w-aluminium nitride, Zn–H complex (Zn_{Al}–H_{i}), charge +1, spin 1/2, about Cs symmetry, nucleus: Al with 4 N at 1.86 to 1.94 Å, 1.94 Å from the atom with the most spin
functional: PBEsol on HSE06 geometries
remark: the isotropic part lacks core polarization
isotropic component of the aluminum-27 hyperfine interaction: -11.8 MHz
²⁷Al dipolar hyperfine coupling b (A∥ = a_iso + 2b): 0.66 MHz

α-aluminum(III) oxide (R-3c, No. 167), Si–Y complex (Si_{Al}–Y_{Al}), charge 0, spin 1/2, about C3 symmetry, nucleus: Al with 6 O at 1.79 to 2.00 Å, 3.76 Å from the atom with the most spin, mean of 3 alike
functional: r2SCAN on HSE06 geometries
remark: this charge is never the stable one; the isotropic part lacks core polarization
isotropic component of the aluminum-27 hyperfine interaction: 10.9 MHz
²⁷Al dipolar hyperfine coupling b (A∥ = a_iso + 2b): 0.92 MHz